DFT results

Hf2TeSeH2Br2 (space group Pm) | SevenNet-l3i5+D3(BJ) (machine-learned potential) | bulk elastic modulus: 65 GPa
Al₄BP₅ (space group #119) | B3LYP | calculated band-gap energy: 2.42 eV
W₃Co₂Al₃ (space group #189), -1.2% biaxial strain parallel to (11-20) | PBEsol | mean density of states in a window of roughly ±0.2 eV centred on E_F: 0.654 states/eV per atom | E_strain: 3.335 meV per atom | mean in-plane stress (negative in compression): -2.919 GPa
C₁₀H₇N₃ (space group #2) | r²SCAN+rVV10 | formation energy per atom: -0.01 eV/atom
Zn₃Hg₂STe₄ (space group #160) | Stillinger-Weber (force field) | elastic modulus C44: 17.97 GPa | Poisson's ratio ν_H in the Hill approximation: 0.350 | longitudinal wave velocity of the polycrystalline aggregate: 3.340 km/s | polycrystalline shear wave velocity: 1.604 km/s | Debye characteristic temperature from elastic data: 176.3 K
Mg₃In₂P₄ (space group #15), P = 6 GPa | HSE06 | calculated band-gap energy: 1.57 eV
Eu₃Fe₂C₆ (space group #176) | PBE+U | cell parameter a: 8.175 Å | c: 5.272 Å
V3In (space group P4/mmm), on the lattice of Nb3In | HSE06 | calculated band-gap energy: 0.00 eV; vs expt.: unstrained V3In (A15, Pm-3n): band gap 0 eV (a metal, no gap)
ZrFe₂Pd₉ (space group #123) | PET-OMat-S (machine-learned potential) (remark: without LO-TO splitting) | highest optical phonon frequency at Γ: 203 cm⁻¹
SiS (space group #36), +2.25% strain along [100], no Poisson relaxation | r²SCAN+D3(BJ) | E_strain: 6.072 meV per atom | uniaxial normal stress (compression negative): 3.846 GPa
Mn₂OsSi (space group #216) | PBEsol | magnetization M: 0.51 Bohr magnetons per atom
LiBiO₃ (space group #161), lattice fixed to that of LiNbO₃ | LDA | effective mass of electrons: 0.44 m_0
FePd₂Rh (space group #119) | PBEsol | crystallographic density D_x: 11.28 g/cc | mean distance to the closest neighbouring atom: 2.677 Å | cell parameter a: 3.818 Å | c: 7.506 Å | average Pd-site bond length (12 nearest neighbors): 2.685 Å
Li₂InScSSe₃ (space group #1), lattice fixed to that of Li₂InAlSSe₃ | PBEsol | effective mass of electrons: 0.77 m_0
AgZnPS₂O₂ (space group #5) | PBEsol | effective mass of electrons: 0.31 m_0
Lu2SSe2 (space group C2) | r²SCAN | effective mass of electrons: 0.39 m_0
LiAgIn₂Se₄ (space group #82) | r²SCAN | Debye characteristic temperature from elastic data: 186.9 K
MnFe8Ni3 (space group Pmmm), at 10 GPa | HSE03 | magnetization M: 2.51 Bohr magnetons per atom
GeSnSTe (space group #123), P = 4 GPa | LDA | volume per atom: 23.6 Å³ per atom
Cs₂MnI₆ (space group #225) | MS1 | volume per atom: 44.9 Å³ per atom
Ti₂Pd₃NiGe₃ (space group #38) | r²SCAN | volume per atom: 15.1 Å³ per atom
Nb₂Co₈NiGa (space group #156) | r²SCAN (remark: doubtful: it includes the strain energy of another functional's geometry) | formation energy per atom: 0.00 eV/atom
PbLaFeSnO6 (space group Pc) | PBEsol (remark: not the ground state) | volume per atom: 12.8 Å³ per atom
NaLi₂LaBi₂ (space group #164) | optB86b-vdW | formation energy per atom: -0.73 eV/atom